## cobalt selenide Co2Se3 (R-3c), (0001) facet, 5.2 Å film
GGA-PBEsol results
work function Φ: 5.32 eV

## strontium calcium hafnium oxide SrCaHf2O6 (Imm2), point defect V_{O}[0] (site 1 of 3), 30-atom cell, from the pure elements
HSE results
remark: doubtful: it includes the strain energy of another functional's geometry
E_f: 6.72 eV

## lithium magnesium titanium oxide Li2MgTiO4 (I-4m2)
HSE results
heat of formation: -2.74 eV per atom

## YTaN2 (R-3m)
r²SCAN+SOC results
density of states within about 0.2 eV of the Fermi energy: 0.320 states/eV per atom
average band velocity magnitude at E_F: 6.192 10⁵ m/s

## W5Sn (Cmmm)
DFT-LDA results
remark: doubtful: it includes the strain energy of another functional's geometry
heat of formation: 0.34 eV per atom

## MoS5SeSnW (Cm)
DFT-LDA results
remark: doubtful: it includes the strain energy of another functional's geometry
E_mix (ref. SnWMoS6 and SnWMoSe6, both Cm): -3.139 meV per atom

## tin germanide SnGe4 (I41/a), (101) facet, 9.9 Å film, hydrogen-capped
PBEsol+D3(BJ) results
CBM depth below vacuum: 3.65 eV

## ZrCu2Sn (P63/mmc), neutral Sn vacancy, 32-atom cell
HSE results
density of states within about 0.4 eV of the Fermi energy: 0.231 states/eV per atom